film of I4/mmm Mn2Au (110) on Fm-3m Al (100), lattice match 4
functional: r²SCAN+rVV10
work of separation: 2.64 J/m²
shortest distance across: 2.58 Å
contact potential: 0.337 eV

film of Pnma TiSi (001) on R-3m Sb (01-15), lattice match 2
functional: r²SCAN+rVV10
work of separation: 1.09 J/m²
shortest distance across: 2.66 Å
contact potential: -0.191 eV